[r²SCAN] (001)-oriented NaLa5Mg4W4O24 surface [Cm] (remark: may be polar): surface energy = 1.17 J/m2
[r²SCAN, for the best-conducting or the mean polarisation] Zr8C3N2 [C2/m] (remark: above a zero of ε1 at 1.27 eV that is too damped to count): energy of the lowest plasmon for the best-conducting or the mean polarisation = 16.78 eV
[r²SCAN+rVV10] BiInSe3 [P21/m]: net magnetic moment = 0.00 μB/atom
[r²SCAN] Mn2Fe4Ga2C [P4/mmm]: volume = 12.1 Å³/atom
[r²SCAN with the gap of HSE06, with independent particles] MgCd7O8 [P3m1]: highest principal long-wave refractive index = 2.15, energy of the single oscillator that stands for its dispersion = 3.6 eV
[r²SCAN] CaBeO2 [I-42d]: density = 3.33 g/cm³, energy above competing phases = 187 meV/atom, cohesive energy = 5.80 eV/atom
[Slack's formula on r²SCAN's elastic constants] CuPdSbS3 [P212121]: lattice thermal conductivity at 300 K by Slack's formula = 1.09 W/(m K)
[a thermal average over PBEsol's bands (fitted to HSE06's, with spin-orbit coupling)] ZnTe [F-43m]: electrons' conductivity mass on HSE06's bands = 0.124 mₑ